Computed values

HfO2 in Pca21, Si on Hf's site next to interstitial H, charge +1, C1 symmetry, local vibrational mode: the highest of 2, mainly a stretch of O-H / PBEsol at r2SCAN's lattice (remark: rough, as the stretch pulls hard on its neighbours) / harmonic wavenumber: 3156 cm-1
β-silicon nitride in #176, C–C defect pair (C_N–C_Si), charge -3, C1 symmetry, local vibrational mode: the 2nd highest of 2 found about its light atoms, in a phonon gap / RPBE at r2SCAN's lattice (remark: its lab check passed, but had no case like this; further local modes may be missing; may lie within the host's longitudinal optical band) / harmonic wavenumber: 761 cm-1
2H-WSe2 in P63/mmc, interstitial H next to interstitial H, 2H polytype, at the measured lattice, charge 0, Ci but nearly C2h symmetry, local vibrational mode: the 5th highest of 5, a hindered rotation of H2, far from harmonic / r²SCAN / harmonic wavenumber: 416 cm-1
cubic yttrium(III) oxide in #206, F–N defect pair (F_O–N_O), charge 0, C1 symmetry, local vibrational mode: the only one / r²SCAN (remark: its lab check passed, but had no case like this; may lie within the host's longitudinal optical band) / harmonic wavenumber: 653 cm-1 / harmonic wavenumber (¹⁵N in place of ¹⁴N at the defect's N): 639 cm-1
uncovered (0001) face of ruthenium, band of the rock of CH3 bonded to N (mixed with the antisymmetric deformation of CH3 bonded to N; the highest in wavenumber of 4 such; 4 modes per cell) at the reacting site after the step Hf(NMe2)4 → Hf(NMe2)3* + NMe2*, A_cell = 1.0 nm² / rev-vdW-DF2 (remark: such values missed their lab check in r2SCAN+rVV10; the product may have lower forms) / harmonic wavenumber (intensity-weighted mean): 1225 cm-1
bare silicon (001) surface with a 2×1 reconstruction, band of the antisymmetric Si-H stretch of SiH3 bonded to Si (one mode per cell) at the reacting site after the step Si2H6(g) → Si2H5* + H* (at the two atoms of one dimer (bare Si and bare C)), A_cell = 2.4 nm² / r2SCAN+rVV10 (remark: the product may have lower forms) / harmonic wavenumber: 2214 cm-1 / anharmonic wavenumber (Morse estimate): 2137 cm-1 / harmonic wavenumber with D in place of H: 1598 cm-1
gaseous TeOF⁺, singlet, cation of: fluorooxotellurium / ωB97X-D3(BJ) / harmonic wavenumber (mode 1 of 3 in ascending order): 272 cm-1 / harmonic wavenumber (mode 2 of 3 in ascending order): 739 cm-1 / harmonic wavenumber (mode 3 of 3 in ascending order): 1029 cm-1
clean Si0.5Ge0.5(001)-2×1, band of the bend of SiH bonded to two Ge and Si (2 modes per cell) at the reacting site after the step GeH4(g) → GeH3* + H* (at the two atoms of one dimer (bare Si and bare Si)), A_cell = 2.5 nm² / GGA-PBEsol (remark: the product may have lower forms) / harmonic wavenumber (intensity-weighted mean): 573 cm-1
4H-SiC in P63mc, B on C's site next to interstitial O, 4H polytype, charge +1, Cs symmetry, local vibrational mode: the 2nd highest of 4, an asymmetric Si-B-Si stretch / r²SCAN / harmonic wavenumber: 1019 cm-1 / harmonic wavenumber (¹⁰B in place of ¹¹B at the defect's B): 1056 cm-1
bare α-quartz SiO2(0001), closed by siloxane bridges, band of the antisymmetric deformation of CH3 bonded to C (mixed with the scissor of CH2 bonded to C and N; antisymmetric deformation of CH3 bonded to N; 10 modes per cell) at the reacting site after the step Hf(NEtMe)4 → Hf(NEtMe)3* + NEtMe*, A_cell = 1.4 nm² / r2SCAN+rVV10 (remark: such values missed their lab check in r2SCAN+rVV10; the product may have lower forms) / harmonic wavenumber (intensity-weighted mean): 1477 cm-1 / harmonic wavenumber with D in place of H: 1064 cm-1
uncovered (111) face of copper, band of the symmetric Cu-N stretch of NH bonded to C and two Cu (one mode per cell) at the reacting site after the step aniline → NHPh* + H* (aniline dissociates at a bond to H), A_cell = 0.9 nm² / r2SCAN+rVV10 (remark: such values missed their lab check in r2SCAN+rVV10; the product may have lower forms) / harmonic wavenumber: 344 cm-1 / harmonic wavenumber with D in place of H: 325 cm-1
wurtzite GaN in P63mc, Fe on Ga's site next to P on N's site, charge +1, C3v symmetry, local vibrational mode: the highest of 2, mainly a stretch of Fe-P, in a phonon gap / RPBE at r2SCAN's lattice (remark: its lab check passed, but had no case like this) / harmonic wavenumber: 440 cm-1